Q: What does HSE06 give for PYb (Fm-3m, cubic)?
A: The N(E) within ~0.4 eV of EF is 1.002 states/eV per atom.